We ran r2SCAN+rVV10 on Fe_Te in hexagonal GaTe (1 out of 16) (remark: doubtful: the moment doesn't fit the electron count, so bands are partly filled on this k-mesh) and found that its net magnetic moment of the simulation cell (spin only) is 3.626 μ_B and its maximum site-projected spin moment is 3.332 μ_B.
When a neutral Al vacancy (site 5 of 5) in Ga2Al5P5As2 [Cm] (28-atom cell) is calculated with AK13 (remark: doubtful: the moment doesn't fit the electron count, so bands are partly filled on this k-mesh), the net magnetic moment of the simulation cell (spin only) is 2.785 μ_B and the maximum site-projected spin moment is 0.310 μ_B.
We ran DFT-LDA on a neutral K vacancy in Rb3KH4 [Pm-3m] (32-atom cell) (remark: doubtful) and found that its net magnetic moment of the simulation cell (spin only) is 0.999 μ_B.
When Ag substituting for Se in β-GaSe [P63/mmc] (1 in 16) is calculated with DFT-LDA (remark: doubtful), the net magnetic moment of the simulation cell (spin only) is 0.432 μ_B and the maximum site-projected spin moment is 0.042 μ_B.
When Vac_Co⁰ in SrLaCoH6 [F-43m, cubic] (cell size N_atoms = 36) is calculated with hybrid DFT (HSE06) (remark: doubtful), the net magnetic moment of the simulation cell (spin only) is 5 μ_B.
When Al_Si in gittinsite (CaZrSi2O7) (1 out of 6) is calculated with DFT (r2SCAN), the net magnetic moment of the simulation cell (spin only) is 1 μ_B and the maximum site-projected spin moment is 0.587 μ_B.
We ran DFT (PBEsol) on Mo substituting for Zn in wurtzite ZnO [P63mc] (1 in 18) (remark: doubtful) and found that its net magnetic moment of the simulation cell (spin only) is 2 μ_B.
When P_O (site 5 of 5) in Zn2In2O5 [R3m, rhombohedral] (1 out of 20) is calculated with DFT (PBEsol), the net magnetic moment of the simulation cell (spin only) is 1 μ_B and the maximum site-projected spin moment is 0.291 μ_B.
When Si substituting for N (6-fold site) in ZnHfN2 [P3m1] (1 in 18) is calculated with DFT-LDA, the net magnetic moment of the simulation cell (spin only) is 1 μ_B and the maximum site-projected spin moment is 0.363 μ_B.
When Y substituting for Nb in B-Nb2O5 [C2/c] (1 in 8) is calculated with MS-B86bl, the net magnetic moment of the simulation cell (spin only) is 2 μ_B and the maximum site-projected spin moment is 0.581 μ_B.
When Hg_Na (7-fold site) in cryolite-type Na3VF6 (doped with 8.33% mercury) is calculated with DFT (r2SCAN), the net magnetic moment of the simulation cell (spin only) is 7 μ_B and the maximum site-projected spin moment is 1.494 μ_B.
We ran TM on Ti_V (5-fold site) in Ba2V2O7 [P-1, triclinic] (1 out of 8) and found that its net magnetic moment of the simulation cell (spin only) is 1 μ_B and its maximum site-projected spin moment is 0.594 μ_B.